First-principles data

CaMnNiP2 (I-4m2), neutral Mn vacancy, 25-atom cell, from the pure elements | DFT (LDA) (remark: doubtful: it includes the strain energy of another functional's geometry) | ΔE_f 0.69 eV
Ti6N2O (P-31m), neutral Ti interstitial, 27-atom cell, from the pure elements | PET-OMAD-S (machine-learned potential) | ΔE_f 4.75 eV
HfSe3, neutral Se vacancy (4-fold site) in a sheet, 32-atom cell, Hf-rich | DFT-PBEsol (remark: doubtful) | ΔE_f 0.74 eV
Sr3CaAl8 intermetallic (No. 156), neutral N interstitial, 36-atom cell, from the pure elements | PET-OMAD-S (machine-learned potential) | ΔE_f -1.04 eV
Zn4Cd4Se7Te (No. 6), neutral Se vacancy (site 5 of 7), 32-atom cell, from the pure elements | GAM (remark: doubtful: it includes the strain energy of another functional's geometry) | ΔE_f 1.75 eV
Ti4RhCo intermetallic (No. 123), neutral antisite Co on the Ti sublattice (next to 4 Co, 1 Rh and 9 Ti), 24-atom cell, from the pure elements | PET-OMat-S (machine-learned potential) | ΔE_f 0.64 eV
magnesium vanadium aluminum carbide MgV4AlC2 (No. 187), neutral antisite Al on the vanadium sublattice (site 1 of 2), 32-atom cell, from the pure elements | SevenNet-0 (machine-learned potential) | ΔE_f 1.33 eV
gold silver indium antimonide Au6AgIn2Sb (No. 8), neutral In vacancy (10-fold site), 30-atom cell, from the pure elements | PET-OMat-S (machine-learned potential) | ΔE_f 1.05 eV
HgAg2GeTe4 (No. 82), neutral Ag vacancy (site 2 of 2), 32-atom cell, from the pure elements | GAM | ΔE_f 0.72 eV
Cd3MgSeTe3 (No. 25), neutral Cd vacancy (site 2 of 3), 32-atom cell, from the pure elements | PET-OMat-S (machine-learned potential) | ΔE_f 2.54 eV
potassium thallium chloride KTlCl2 (No. 166), neutral K vacancy, 28-atom cell, from the pure elements | DFT-HSE06 (remark: doubtful: it includes the strain energy of another functional's geometry) | ΔE_f 5.00 eV
titanium indium tin carbide Ti4InSnC2 (No. 187), neutral antisite Ti on the In sublattice, 32-atom cell, from the pure elements | DFT-PBEsol | ΔE_f 1.36 eV
Sc2Cu2Bi intermetallic (No. 127), neutral Sc vacancy, 30-atom cell, from the pure elements | PET-OMat-S (machine-learned potential) (remark: doubtful: it relaxed to a cell whose proportions differ from the given one's by over 8%) | ΔE_f 2.13 eV
MnN4H8Cl2 (C2/m), neutral Mn-on-Cl antisite, 30-atom cell, from the pure elements | SCAN+rVV10 (remark: doubtful: it includes the strain energy of another functional's geometry) | ΔE_f 6.81 eV
SnSSe (No. 5), neutral Sn vacancy, 36-atom cell, from the pure elements | PET-OMAD-S+D3(BJ) (machine-learned potential) | ΔE_f 2.39 eV
Ta2CoAl3 intermetallic (No. 166), neutral Ta vacancy, 24-atom cell, from the pure elements | N12 | ΔE_f 4.14 eV